First-principles data

We ran r²SCAN on O-deficient site (V_O) with 2 H added, close to the a-ZrO2/a-Al2O3 interface (0.1 Å from interface 1 on the amorphous Al2O3 side) (remark: one site in one model; the defect moves or rebonds away from this site; not checked against measurements) and found that its binding energy (positive if bound) relative to 2 separate atoms of interstitial H 5.8 Å into the amorphous ZrO2 (Fermi level at the CBM of amorphous ZrO2) is -0.08 eV.